First-principles data

Crystal; Symmetry; Case; Functional; Remark; Result
In-Ga-Zn oxide (amorphous, 2:1:2 metal atomic ratio); -; "O atom (bonded to 2 In and 1 Zn; 3.13 Å from the defect) at an O vacancy (charge 0; the missing O was bonded to 2 In and 2 Ga; nearest metals In at 1.9 Å, Ga at 2.1 Å, Ga at 2.2 Å, In at 2.4 Å and Zn at 2.9 Å)"; HSE06 on r2SCAN geometries; "such values missed their lab check; a learned potential made the glass; it may ionize in a larger cell"; ¹⁷O QCC (C_Q) -4.82 MHz
aqueous cleavage of the Si-Si bond of SiF-Si at a corner of a ten-atom cage cut from silicon and capped with H, as on a (111) face (a cluster model of silicon) by HF with H3O⁺; -; 1 M pre-complexed etchant, +3 explicit H2O, associative route, alternative to the lowest route found; LC-ωPBE-D3(BJ)/SMD//B3LYP-D4; "this method missed its lab check; rough, as a constrained structure stands in for a saddle"; ΔG‡(25 °C, largest rise from reactants or any earlier minimum) 147.1 kJ/mol
Mn at the Σ11 (332)[1-10] symmetric tilt grain boundary in bcc Mo; -; substituting for Mo, 1.07 solute atoms per nm²; r2SCAN + Landauer transport; "this method missed its lab check on pure metals' clean boundaries; what a magnetic solute adds depends strongly on the functional; the functionals differ on the solute's moment; may not be converged"; "impurity-induced excess boundary resistance (resistance × area) -0.046 fΩ m²; specific resistance 0.869 fΩ m²; mean electron reflectance 51.1 %; G/A (Landauer) 0.5885 ×10¹⁵ S/m²"
Rh2Si; Pnma; Co2Si-type structure, axes b < a < c, in tension along [001], other stresses relaxed; PBEsol; -; "true stress in tension at 1% strain 1.96 GPa; true stress in tension at 2.5% strain 4.64 GPa; true stress in tension at 5% strain 8.35 GPa; true stress in tension at 7.5% strain 10.8 GPa; true stress in tension at 10% strain 11.9 GPa; true stress in tension at 12.5% strain 12.3 GPa"
(101) face of α-cristobalite SiO2 carrying 4.9 Si-CH3 per nm²; -; etch step (*O)3Si(CH3) + HCl(g) → (*O)2SiCl(CH3) + *OH (HCl breaking the Si-O back bond), 1.63 nm² supercell; r2SCAN+rVV10; charges from the smooth valence density; "total Bader charge of the gas-derived atoms at the transition state -0.09 e; sum of the Bader charges of the atoms from the gas phase (products adsorbed) -0.07 e"
HCOOH* dissociation to CHOH* + O* on CO/Ru(10-15) with 8.9 CO species/nm²; -; 1.35 nm² surface supercell; rev-vdW-DF2; "not checked against measurements; the layer rearranges into a higher form than its reference, and a lower one may exist; the search may have missed a lower arrangement of the layer"; reaction energy with each species adsorbed separately 0.35 eV
saddle-point configuration for an inward H hop at the Al-terminated NiAl(100) surface; -; H coverage 10.6 nm⁻² (7 per cell), least strongly bound atom between its lowest-energy surface and subsurface (depth ≤ 2.15 Å) sites, others stay on the surface; rev-vdW-DF2; -; "frequency ν of the softer of the two H vibrations perpendicular to the diffusion path, host held fixed 1416 cm^-1; frozen-host vibration frequency of the hydrogen atom for the harder of its two modes transverse to the path 1485 cm^-1"
cubic trinickel silicide (Ni3Si); Pm-3m, No. 221; P(i), other low-energy P position, neighbors Ni ×8 and Si ×2, 1.01 Å to the nearest regular Ni lattice site, off-site host Ni; r²SCAN; rough, from a coarse k-mesh; trace of the relaxation volume tensor 19.7 Å³